Calculated properties

| compound | symmetry | functional | remark | result |
|---|---|---|---|---|
| monoclinic NiGe2O5 | Cm | r²SCAN+U | - | largest atomic moment 1.70 μB; magnetisation 0.00 T; lead of parallel spins over the best other order -4 meV per magnetic atom |
| hexagonal VAs (vanadium monoarsenide) | P6_3/mmc | DFT (r2SCAN) | - | largest atomic moment 1.71 μB; magnetisation 0.00 T; size of the spin polarisation at Fermi level 0.00 %; lead of parallel spins over the best other order -89.5 meV per magnetic atom |
| KCeCl3 | Pnma | r²SCAN+U | the magnetic order is undecided | largest atomic moment 1.48 μB; magnetisation 0.15 T; lead of parallel spins over the best other order 1 meV per magnetic atom |
| monoclinic GeNbO | C2 | DFT (r2SCAN) | the magnetic order is undecided | largest atomic moment 0.14 μB; magnetisation 0.02 T; size of the spin polarisation at Fermi level 1 % |
| triclinic IrMo3Te5 | P-1 | r²SCAN+rVV10 | the magnetic order is undecided | largest atomic moment 0.23 μB; magnetisation 0.01 T; size of the spin polarisation at Fermi level 14 %; lead of parallel spins over the best other order -1 meV per magnetic atom |
| orthorhombic Bi2Co2O5 | Pca2_1 | r²SCAN+U+rVV10 | - | largest atomic moment 2.45 μB; magnetisation 0.00 T; lead of parallel spins over the best other order -62 meV per magnetic atom |
| hexagonal V2CoGeSb | P-6m2 | DFT (r2SCAN) | - | largest atomic moment 1.82 μB; magnetisation 0.00 T; size of the spin polarisation at Fermi level 0.00 % |
| WSeF2 | Pccn | r²SCAN+U+rVV10 | - | largest atomic moment 1.39 μB; magnetisation 0.00 T |
| tetragonal Co2PdZn2 | I4/mmm | DFT-PBEsol | - | largest atomic moment 1.44 μB; magnetisation 0.00 T; size of the spin polarisation at Fermi level 0.00 %; lead of parallel spins over the best other order -11 meV per magnetic atom |
| Cu2Co3O5 | R3m | r²SCAN+U | - | largest atomic moment 2.32 μB; magnetisation 0.00 T; lead of parallel spins over the best other order -106 meV per magnetic atom |
| tetragonal TaMn | P4/nmm | DFT (r2SCAN) | - | largest atomic moment 3.23 μB; magnetisation 0.00 T; size of the spin polarisation at Fermi level 0.00 %; lead of parallel spins over the best other order -23 meV per magnetic atom |
| cubic nickel diselenide | - | r²SCAN+rVV10 | - | largest atomic moment 1.19 μB; magnetisation 0.00 T; size of the spin polarisation at Fermi level 0.00 % |
| monoclinic Y2Cr2C3 | C2/m | DFT (r2SCAN) | - | largest atomic moment 1.60 μB; magnetisation 0.00 T; size of the spin polarisation at Fermi level 0.00 %; lead of parallel spins over the best other order -45 meV per magnetic atom |
| Ba2Mn2F11 | P32 | r²SCAN+U | the magnetic order is undecided | largest atomic moment 3.21 μB; magnetisation 0.37 T; lead of parallel spins over the best other order 0.0 meV per magnetic atom |
| tetragonal MnCoIr2 | P4/mmm | DFT (r2SCAN) | - | largest atomic moment 3.46 μB; magnetisation 0.00 T; size of the spin polarisation at Fermi level 0.00 %; lead of parallel spins over the best other order -62 meV per magnetic atom |
| orthorhombic YMoAlC | Amm2 | DFT (r2SCAN) | the magnetic order is undecided | largest atomic moment 0.13 μB; magnetisation 0.04 T; size of the spin polarisation at Fermi level 0.00 %; lead of parallel spins over the best other order 4 meV per magnetic atom |